lithium bismuthate (No. 148) was studied in PBEsol, where its bulk elastic modulus equals 64 GPa.
AlInN2 (No. 166) was studied in PET-OMat-S (machine-learned potential), where its bulk elastic modulus equals 189 GPa.
Within GFN1-xTB (tight binding), tungsten is found to have a bulk elastic modulus of 285 GPa. Experiment gives W (Im-3m) a bulk modulus of 314 GPa (at low temperature).
Co9Rh (No. 38) was studied in PET-OMat-S (machine-learned potential), where its bulk elastic modulus equals 149 GPa.